Simulation summary

[PBEsol] MgCu6O7 [C2/m, no. 12]: ⟨d_NN⟩ (Cu site, 6-fold coordination) = 2.095 Å
[LDA] Li3Cu2SbO6 [C2/m, no. 12]: ⟨d_NN⟩ (Cu site, 6-fold coordination) = 2.128 Å
[PBE] MnCuV2O7 [C2]: ⟨d_NN⟩ (Cu site, 6-fold coordination) = 2.374 Å
[r2SCAN+D3(BJ)] CuP2SbSe6 [C2]: ⟨d_NN⟩ (Cu site, 6-fold coordination) = 2.701 Å
[rev-vdW-DF2] tolbachite (CuCl2): ⟨d_NN⟩ (Cu site, 6-fold coordination) = 2.517 Å
[PBE] Cu4HfSnO8 [P2/m, no. 10]: ⟨d_NN⟩ (Cu site, 6-fold coordination) = 2.207 Å
[PBE+D3(BJ)] Cu2ZnCl6 [C2/m]: ⟨d_NN⟩ (Cu site, 6-fold coordination) = 2.443 Å